Calculated properties

## beta-Si3N4 (P63/m), Be migration by the interstitial mechanism, path: the lowest for long-range travel along one line, charge +2
PBEsol results
remark: not checked against measurements
migration energy: 0.27 eV

## vitreous Ta$_{3}$N$_{5}$, reaction Ta-N + HF → Ta-F + H-N of one molecule with one Ta-N bond, one representative bond of length 2.16 Å between the attacked Ta (bound to 7 N) and the departing N (bound to 4 Ta, at 101°, 102° and 138° to the bond)
PBE0-D3(BJ) on r2SCAN+rVV10 geometries results
remark: a learned potential made the glass; the molecule falls apart with no barrier; the search may have missed a lower form
theoretical E$_{g}$(Γ) of the product cell: 2.85 eV

## Be and Si co-doped wurtzite AlN (4.17% and 4.17% of cation sites, respectively), relaxed lattice parameters and positions (zero stress), one Al$_{44}$Be$_{2}$Si$_{2}$N$_{48}$ SQS, no configurational averaging
r2SCAN+rVV10 results
average effective coordination number of Al: 4.0
mean Al bond length: 1.885 angstrom
average effective coordination number of Be: 3.9
mean Be bond length: 1.822 angstrom
average effective coordination number of Si: 4.0
mean Si bond length: 1.772 angstrom

## the Σ25 (534)[11-2] symmetric tilt grain boundary in CsCl-type RhAl
r2SCAN results
remark: not checked against measurements
work of separation of the interface: 3.16 J m-2

## aqueous half-reaction [RuF4(H2O)2]⁻ + e⁻ ⇌ [RuF4(H2O)2]²⁻
r2SCAN-D4/SMD//B3LYP-D4 with 12 explicit outer waters results
remark: the method's mean absolute error on like measurements is 0.30 V
E⁰ vs. standard hydrogen electrode: -1.03 V

## polar o-phase (Pca21) Hf$_{0.5}$Zr$_{0.5}$O$_{2}$ (100) film with 7 layers of metal ions and vacuum on both sides, polar axis along c, alternating Hf and Zr planes, clean surfaces
one-shot HSE06 on r2SCAN+rVV10 orbitals and geometries results
remark: not checked against measurements; the k-mesh can miss a band edge
electron affinity from the bulk CBM at the positive polar surface: 2.82 eV
EA (bulk band edge, negative polar face): 3.07 eV

## bare (111)-oriented rhodium surface, Si atom (in SiH; bonded to H, and to 3 Rh of the surface) of reacted SiH2I2 (split into SiH (on Rh), H (on Rh) and 2 × I (on Rh)), θ = 1.01 nm⁻²
PBEsol ΔSCF on r2SCAN+rVV10 geometries results
remark: its lab check passed, but had no case like this; other products may be lower
Si 2p3/2 XPS peak position on a Fermi-referenced binding-energy scale calibrated with one measured line: 99.23 eV

## gas-phase reaction Hdmap → CH3CHCHN(CH3)CH3 + H2O, Hdmap: 1-dimethylamino-2-propanol
transition-state theory on ωB97M(2)//PBE0-D3(BJ) with Lindemann falloff results
remark: the same calculation in ωB97M-V missed its lab check on main-group rates
log10 of the first-order rate constant in s⁻¹ at 300 °C under 100 Pa of N$_{2}$: -12.0

## Hf(NMe2)4 adsorbed on TiN(111), with a full layer of O in the places of the next N, coverage 0.68 × 10¹⁴ cm⁻², molecular state
r2SCAN+rVV10 results
remark: an idealized termination; a bond of the surface opens
adsorption-induced deformation energy of the surface: 1.47 eV
adsorbate deformation energy: 0.65 eV
interaction term of the adsorption energy, with adsorbate and surface in their deformed geometries: -4.07 eV
change in nonlocal dispersion energy on adsorption: -0.69 eV

## amorphous TiO2, reaction Ti-O + NH3 → Ti-NH2 + H-O of one molecule with one Ti-O bond, at one 1.92 Å bond picked as typical, with the attacked Ti bonded to 6 O, and the leaving O to 3 Ti at angles of 97° and 155° to the bond
transition-state theory on r2SCAN+rVV10 results
remark: not checked against measurements; a learned potential made the glass; other bonds change too; the attacked bond doesn't fully break; no tunnelling or back reaction
log10 prefactor (s⁻¹, incl. ZPE term, 25 °C): 15.7
log10 prefactor (s⁻¹, incl. ZPE term, 400 °C): 14.4
log10 prefactor (s⁻¹, incl. ZPE term, 900 °C): 14.0

## c-Si (Fd-3m) at a substitutional As doping level of 3.9×10²⁰ cm⁻³ (atomic fraction 0.781%), neutral dopants on a regular lattice, r2SCAN cell of the dopant-free crystal, SOC off
r2SCAN results
remark: not checked against measurements
theoretical undoped host band gap: 0.779 eV

## bare (110)-oriented tungsten surface, C atom (in C8H10O2Ru; bonded to 3 C and Ru; one of 2 alike) of the adsorbed product of the step Ru(dmbd)(CO)3 → Ru(dmbd)(CO)2* + CO* (dmbd = 2,3-dimethylbutadiene), θ = 0.88 nm⁻²
r2SCAN+rVV10 results
remark: the product may have lower forms
shortest C–C bond length: 1.42 angstrom
longest C–C bond length: 1.50 angstrom
C–Ru bond length: 2.21 angstrom
height above the topmost non-hydrogen atom of the adsorbate-free surface: 4.1 angstrom

## amorphous InGaZnO4, reaction Ga-O + H2 → Ga-H + H-O of one molecule with one Ga-O bond, at the bond with the lowest transition state found
rev-vdW-DF2 on r2SCAN+rVV10 geometries results
remark: barely checked against measurements; a learned potential made the glass; probably about 0.2 eV too low, to judge by coupled cluster on molecules; the search is unsure in glasses with a metal; reducing the cations instead may be far more favourable; the attacked bond doesn't fully break; includes the molecule's move from another atom, where it may react more easily
E$_{a}$ (from the molecule's lowest state next to the bond): 0.10 eV

## bare (0001)-oriented cobalt surface, F atom (bonded to Mo, and to Co of the surface; one of 3 alike) of intact adsorbed MoF6, θ = 1.19 nm⁻²
r2SCAN on r2SCAN+rVV10 geometries results
remark: at best metastable, as a reacted form is lower
ground-state Bader charge of F: -0.69 e
Bader charge of F with the core hole (hole charge included): -0.03 e
ΔN$_{Bader}$ of the adsorbate (core-hole state minus ground state, overestimates charge transfer): 0.68
highest minus lowest initial-state F 1s core-level shift (CLS) among like atoms: 0.18 eV

## CaPdCd (Pnma), r2SCAN-relaxed structure, b < a < c
r2SCAN results
ballistic-limit conductance per cross-sectional area, current crossing the (111) plane: 0.502 ×10¹⁵ S/m²

## the Σ5 (670)/(9-20)[001] asymmetric tilt grain boundary in fcc Ir
r2SCAN results
r$_{max}$ of interstitial sites (site centre to nearest nucleus): 2.24 angstrom

## amorphous In-Ga-Zn oxide (In:Ga:Zn = 1:2:1), In atom (with a share of the trapped electrons; neighbours O at 2.17, 2.22, 2.35 and 2.37 Å; nearest metal Ga at 2.65 Å; 4.55 Å from the defect) at interstitial H (charge -1; as a hydroxyl; nearest metals Ga at 2.3 Å, Zn at 2.3 Å, In at 2.6 Å, Ga at 2.8 Å and Ga at 3.0 Å)
LAK on r2SCAN geometries results
remark: such values missed their lab check, which had only other elements; a learned potential made the glass; it may ionize in a larger cell; metals trap two of the electrons, and in HSE06 such forms are almost never as stable as charge +1
C_Q(¹¹⁵In): -391 MHz
quadrupole asymmetry parameter η: 0.24

## α-cristobalite SiO2(101) with 4.9 Cl per nm², surface Si atom (bonded to 4 O; 2.9 Å below the surface's top heavy atom; one of 4 alike)
r2SCAN+rVV10 results
distance from Si to its nearest bonded O neighbour: 1.61 angstrom
d$_{max}$(Si–O): 1.62 angstrom

## elementary step SiH$_{2}$Cl$_{2}$* → SiH$_{2}$Cl* + Cl* on the Si termination of C54-TiSi$_{2}$(111) at 8.8 nm⁻² Si precoverage, 1.36 nm² surface supercell
optB88-vdW//rev-vdW-DF2 results
remark: not checked against measurements
Δ$_{r}$E for separately adsorbed species: -0.36 eV

## Cl-Si(100) surface (2×1, 1 Cl on each dimer atom), etch step (*Si)2(*SiCl)SiCl + Br2(g) → (*Si)2SiBrCl + *SiBrCl (Br2 breaking the Si-Si dimer bond), 1.18 nm² supercell
r2SCAN+rVV10 results
remark: its k-points omit Γ, so the gap may be too wide
theoretical electronic gap of the starting thin slab model, counting surface states: 1.51 eV

## ordered In$_{0.125}$Al$_{0.875}$N (Cm), cobalt at the indium position ($\mathrm{Co_{In}}$), ordered structure, atoms exchanged with the bulk elements
rev-vdW-DF2 with HSE06 band edges results
remark: not checked against measurements
formation energy (E$_{F}$ = E$_{g}$/2): 1.15 eV
defect charge state q (E$_{F}$ at midgap): 0.00 e

## an extra Y atom in amorphous Ta36Si14N50, relaxed from the largest voids, mean over sites
r2SCAN results
remark: a learned potential made the glass
net atomic charge of Y at its resting site from Bader analysis: 1.96 e
Bader volume of Y at its equilibrium site: 13.0 Å³
magnetic moment of Y at rest (not at a saddle point): 0.0 μ_B
separation of the yttrium atom from its closest neighbor in the relaxed state: 2.19 angstrom

## In (single atom) / free-standing pristine 1L 1H-MoSe$_{2}$, adsorption site, 81-atom periodic sheet
r2SCAN+rVV10 results
remark: the spin state depends on the k-mesh
top filled electronic level, measured from the vacuum level on the side where the atom sits: -3.78 eV
E$_{LUMO}$ vs. vacuum level on the side with the atom: -3.66 eV

## Cl$_{2}$ adsorbed on clean cubic TaN(100) (distorted), coverage 0.65 per nm², reacted: split into 2 × Cl (on Ta), 1 Cl-Cl bond opened
r2SCAN+rVV10 results
remark: this method missed its lab check; the thin slab distorts; the surface is metastable, as it has a lower form
reactive adsorption energy relative to the gas-phase molecule (negative = exothermic): -6.43 eV

## α-Al2O3 (R-3c), P on Al's site, charge -3, spin 1/2, about C1 symmetry, nucleus: O with 3 Al at 1.77 to 1.83 Å, 2.38 Å from the atom with the most spin
DD-PBE0 on HSE06 geometries results
remark: this charge is never the stable one
¹⁷O isotropic hyperfine coupling constant: -80.2 MHz
anisotropic ¹⁷O hyperfine coupling constant b (A∥ = a + 2b): -12.5 MHz
¹⁷O quadrupole coupling constant: 3.60 MHz
Voronoi spin population of the atom: 0.081 electrons

## V(001)/P4mm-BaTiO$_{3}$(001)/V(001) junction in short circuit, 16 cation planes thick, ending in TiO2 below and BaO above, bcc V strained to fit the film, abrupt single-domain model, polarized away from the top interface, reached by spontaneous reversal from the opposite polarity, at the interface that the polarization points toward
r2SCAN+rVV10 results
remark: not checked against measurements; the electrode is strained by up to 5.9%
areal number density of film Ba to electrode V contacts: 25.4 per nm²
smallest interatomic separation between film-side Ba and electrode-side V: 4.40 angstrom
average contact length d$_{avg}$ from barium in the film to vanadium in the electrode: 4.40 angstrom

## a 3-layer stack of MoSi2N4 in AbBcBbA CaAbAaC AbBcBbA stacking, sites lettered from the bottom, anions in capitals
r2SCAN+rVV10 results
remark: not checked against measurements
VB edge position at Γ relative to E$_{vac}$ on the upper side: -5.306 eV
fraction of the VBM probability density in layer 1 from the bottom: 6 %
fraction of the VBM probability density in layer 2 from the bottom: 87 %
fraction of the VBM probability density in layer 3 from the bottom: 6 %
energy of the conduction band bottom at K with the top-side vacuum level set to zero: -3.560 eV
fraction of the CBM state localized on layer 1 from the bottom: 50 %

## S substituting for Ni at the coincidence interface of NiAl(110) with Ta-terminated WC-type TaN(0001), substituting on the most open Ni site, one solute atom per 1.51 nm², matched at 13:20 surface cells, rotated by 16.1°, TaN strained by 1.5% and -0.6%
r2SCAN results
remark: not checked against measurements; an idealized interface, with no sites tried inside the TaN
ΔE$_{seg}$ from a substitutional site in bulk NiAl (negative = attractive): -1.71 eV

## solid Ta(C19H33N3)(NMe2)3 (C19H33N3 has SMILES C1CCC(N=C([N-]C2CCCCC2)[N-]C2CCCCC2)CC1), crystal of discrete molecules packed in P$\bar{1}$, 2 f.u. in the primitive cell
PBE0-D4//rev-vdW-DF2 results
remark: the same calculation in rev-vdW-DF2 missed its lab check on differences between like compounds
static-lattice sublimation energy: 131.6 kJ/mol
heat of sublimation at 298 K (approximated as static energy − 2RT): 126.6 kJ/mol
DFT-D4 dispersion term in the electronic sublimation energy: 164.7 kJ/mol

## the aqueous reaction Br2 + InCl2(AsH2)(H2O) → AsH2Br + InBrCl2(H2O), undissociated molecules at 1 mol/L in pure water, no explicit solvent
r2SCAN-D4/SMD//B3LYP-D4 results
remark: checked against only a few measurements
free-energy change ΔG from reactants to products at 25 °C: -185.4 kJ/mol

## amorphous oxide with a metal composition of In:Ga:Zn = 4:2:3, In atom (bonded to 6 O and 1 H; to 6 O without the defect; 2.35 Å from the defect) at an O vacancy holding two H (charge 0; as two H on metals; the missing O was bonded to 3 In; nearest metals In at 2.0 Å, In at 2.2 Å, In at 2.3 Å, Ga at 3.0 Å and Zn at 3.1 Å)
r2SCAN results
remark: not checked against measurements; a learned potential made the glass; with the core hole its sign may differ
initial-state In 1s core-level shift (CLS) from the mean In binding energy in the defect-free film: -0.10 eV
In 1s BE shift (initial state only, same atom, defective minus pristine): 0.06 eV

## wurtzite zinc oxide, interstitial phosphorus ($\mathrm{P_{i}}$), under the most favourable growth conditions for the dopant, Δμ_P = -0.73 eV relative to the elemental phase
r2SCAN with HSE06 band edges results
remark: a lower state may be missing; an unsure finite-size correction; not checked against measurements
formation energy in the +3 charge state with the Fermi level at the valence band maximum: -1.96 eV